Calculated properties

Formula  Symmetry  Case  Method  Theoretical bandgap [eV]
TaNbO5  I4mm  at 6 GPa  GGA-PBEsol  1.40